First-principles data

When a surface Al atom (bonded to 3 N; 1.8 Å below the adsorbate-free surface's top heavy atom; one of 2 alike) beside intact adsorbed aniline on AlN(0001), with three F for every four top Al atoms (coverage 1.00 per nm²) is calculated with r2SCAN ΔSCF on r2SCAN+rVV10 geometries (remark: its lab check passed, but had no case like this; the slab has an unscreened polarization field; a bond of the surface opens), the final-state relaxation term in BE(Al 2p3/2) − BE(substrate Al 2p3/2) is -0.06 eV.